Computed values

We ran RPBE-D3//r2SCAN+rVV10 on SiMe3F adsorbed on bare anatase TiO2(101) (undissociated, 0.86 molecules/nm²) (remark: not checked against measurements; at best metastable, as a reacted form is lower in r2SCAN+rVV10) and found that its adsorption energy (negative if bound) is -0.76 eV. When Mo(CO)6 adsorbed on Si(100)-(2×1), with one OH and one H on each dimer, and every OH on the same side of the row (coverage 0.85 per nm², intact) is calculated with HSE06-D3//r2SCAN+rVV10 (remark: not checked against measurements), the adsorption energy (negative if bound) is -0.56 eV.